Computed values

Task: estimate the GGA-PBE result for GdN [Fm-3m] (at 12 GPa).
Answer: magnetization M 3.50 μB/atom
In experiments on GdN (Fm-3m) at ambient pressure, the saturation moment per atom is 3.3 μB (0 K).

Q: What does MACE-MPA-0 (machine-learned potential) give for LaSc6AlN8 [Pmm2] (remark: without LO-TO splitting)?
A: The highest Γ-point phonon frequency is 630 cm^-1.